Task: estimate the r2SCAN+rVV10//rev-vdW-DF2 result for the reaction (CH3)2NNH2* → N(CH3)2* + NH2* on Ir(111) precovered with 3.1 acac per nm² (1.61 nm² cell, acac: acetylacetonate) (remark: the same calculation in rev-vdW-DF2 missed its lab check on clean surfaces' barriers; the layer has a lower arrangement that the search missed; the layer rearranges into a higher form than its reference, and a lower one may exist; the search may have missed a lower arrangement of the layer).
Answer: energy barrier for the surface reaction from the adsorbed initial state 0.01 eV

Q: What does rev-vdW-DF2 give for the reaction (CH3)2NNH2* → CH3N(CH2)NH2* + H* on Rh(111) precovered with 3.0 CH2CHCH2 per nm² (1.01 nm² cell) (remark: this method missed its lab check on clean surfaces' barriers; the barrier may be too high, as the path starts above the reactants' lowest state; the layer rearranges into a higher form than its reference, and a lower one may exist)?
A: The energy barrier for the surface reaction from the adsorbed initial state is 0.94 eV and the ΔΔE_TS (covered − clean, each vs. gas phase) is 1.00 eV.